Calculations on Si (Fd-3m) with Se on 3.12% of the Si sites (1.5×10²¹ cm⁻³) (periodic array of neutral dopants, at the undoped r2SCAN lattice, site symmetry -43m) with r2SCAN meta-GGA (remark: not checked against measurements) yield a mean nearest-neighbor distance of Se of 2.543 Å, a displacement of Se from the lattice site of 0.00 Å and a mean nearest-neighbor distance of the replaced atom in the undoped host of 2.357 Å.